Simulation summary

With r²SCAN, we obtain for orthorhombic ordered LaIn0.5Ga1.5Al2 (Amm2) (-1.6% axial strain in the [001] direction) a lowest ω_opt(Γ) (< 0 if imaginary) of 68.99 cm^-1.

Calculations on hexagonal SrCdOTe (P63mc) with SevenNet-l3i5 (machine-learned potential) yield a lowest ω_opt(Γ) (< 0 if imaginary) of 34.22 cm^-1.

With MACE-MPA-0 (machine-learned potential), we obtain for tetragonal Rh2PdAl (P4/mmm) (at the lattice parameters of Rh2CuAl) a lowest ω_opt(Γ) (< 0 if imaginary) of -36.93 cm^-1.

With r²SCAN, we obtain for tetragonal Ga2SiSe (I-42d) (+1% biaxial strain parallel to (100), zero out-of-plane strain) a lowest ω_opt(Γ) (< 0 if imaginary) of 74.86 cm^-1, an average high-frequency dielectric constant of 11.18 and a directionally averaged long-wavelength refractive index of 3.343.

With PET-OMat-S (machine-learned potential), we obtain for tetragonal ordered Sc3Pd2Al0.5In0.5 (I4/mmm) a lowest ω_opt(Γ) (< 0 if imaginary) of 51.53 cm^-1.

Calculations on trigonal Ba2H3Br (P-3m1) with HSE06 yield a lowest ω_opt(Γ) (< 0 if imaginary) of 68.59 cm^-1.

With PET-OMat-S (machine-learned potential), we obtain for rhombohedral ordered In0.8Al0.2Sb (R3m) a lowest ω_opt(Γ) (< 0 if imaginary) of 22.73 cm^-1.

Calculations on orthorhombic CaZn4Se4Te (Imm2) with r²SCAN yield a lowest ω_opt(Γ) (< 0 if imaginary) of 27.48 cm^-1, an average high-frequency dielectric constant of 6.107 and a directionally averaged long-wavelength refractive index of 2.471.

With PBEsol, we obtain for CsBeP (P63/mmc) a lowest ω_opt(Γ) (< 0 if imaginary) of 42.62 cm^-1.

With PET-OMat-S (machine-learned potential), we obtain for tetragonal Y4ZnGe3 (P4/mmm) a lowest ω_opt(Γ) (< 0 if imaginary) of 59.61 cm^-1.

Calculations on SrSn4Se2S3 (Immm) with PET-OMAD-S (machine-learned potential) yield a lowest ω_opt(Γ) (< 0 if imaginary) of -64.80 cm^-1.

Calculations on cubic BaY3Pd (Pm-3m) with PET-OMAD-S (machine-learned potential) yield a lowest ω_opt(Γ) (< 0 if imaginary) of 43.89 cm^-1.

With GFN1-xTB (tight binding), we obtain for Cu7Si (Fm-3m) (+1% uniaxial strain along [110], other dimensions held) a lowest ω_opt(Γ) (< 0 if imaginary) of 31.29 cm^-1.

Calculations on trigonal Mn5Hg3S8 (P3m1) with PBEsol (remark: not the ground state) yield a lowest ω_opt(Γ) (< 0 if imaginary) of 15.78 cm^-1.

Calculations on orthorhombic NbVPt8 (Cmmm) with PBEsol yield a lowest ω_opt(Γ) (< 0 if imaginary) of 62.05 cm^-1.

With SevenNet-l3i5 (machine-learned potential), we obtain for RuAl5 (I4/mcm) a lowest ω_opt(Γ) (< 0 if imaginary) of 89.89 cm^-1.

Calculations on tetragonal TiGeO4 (I-4m2) (+2.4% equibiaxial strain in (001)) with PBEsol yield a lowest ω_opt(Γ) (< 0 if imaginary) of 168.5 cm^-1, an average lattice thermal conductivity at 300 K of 16.74 W/m·K and a lattice thermal conductivity parallel to c (300 K) of 14.48 W/m·K.

Calculations on YHfP2 (R-3m) with PET-MAD-S 1.6 (machine-learned potential) yield a lowest ω_opt(Γ) (< 0 if imaginary) of 116.0 cm^-1.

With SevenNet-0 (machine-learned potential), we obtain for tetragonal NbPt2Al (P4/mmm) a lowest ω_opt(Γ) (< 0 if imaginary) of 69.82 cm^-1.

Calculations on K2AuH (R-3m) with PBEsol yield a lowest ω_opt(Γ) (< 0 if imaginary) of 77.48 cm^-1, an average high-frequency dielectric constant of 4.294 and a directionally averaged long-wavelength refractive index of 2.072.

Calculations on trigonal ordered CsLaS0.5Se1.5 (P3m1) with r2SCAN+D3(BJ) yield a lowest ω_opt(Γ) (< 0 if imaginary) of 33.00 cm^-1, an average high-frequency dielectric constant of 4.754, a directionally averaged long-wavelength refractive index of 2.180 and a birefringence (n_e − n_o) of -0.178.

Calculations on trigonal MgYIr2Ga2 (P-3m1) (-1% equibiaxial strain in (0001)) with r²SCAN yield a lowest ω_opt(Γ) (< 0 if imaginary) of 75.60 cm^-1.

Calculations on CaLa2TiO6 (R3) (on the lattice of CaLa2HfO6) with r²SCAN yield a lowest ω_opt(Γ) (< 0 if imaginary) of 99.79 cm^-1, an average high-frequency dielectric constant of 4.501, a directionally averaged long-wavelength refractive index of 2.122 and a birefringence (n_e − n_o) of -0.065.

With r²SCAN, we obtain for rock-salt ScSe (+2% biaxial strain parallel to (001), zero out-of-plane strain) a lowest ω_opt(Γ) (< 0 if imaginary) of 207.2 cm^-1.